Computed values

crystal  space group  system  theory  remark  result
Mg4Au3Ga  P4/mmm  neutral Au-on-Ga antisite, 32-atom cell, from the pure elements  r2SCAN+SOC  doubtful: it includes the strain energy of another functional's geometry  defect formation energy -1.15 eV
HfTi2MoN4  P-3m1, trigonal  -  r2SCAN+SOC  doubtful: it includes the strain energy of another functional's geometry  formation energy -1.31 eV/atom